DFT results

LAK on r2SCAN geometries predicts that an O atom (bonded to 2 In and 2 Zn; 3.01 Å from the defect) at interstitial H (charge -1; as a hydroxyl; nearest metals Zn at 2.5 Å, Zn at 2.6 Å, Zn at 2.6 Å, Zn at 2.6 Å and In at 2.7 Å) in amorphous In-Ga-Zn-O (In:Ga:Zn = 1:1:2) (remark: such values missed their lab check; a learned potential made the glass; it may ionize in a larger cell; metals trap two of the electrons, and in HSE06 such forms are almost never as stable as charge +1; includes a lasting rearrangement of the glass) has a C_Q(¹⁷O) of 1.88 MHz.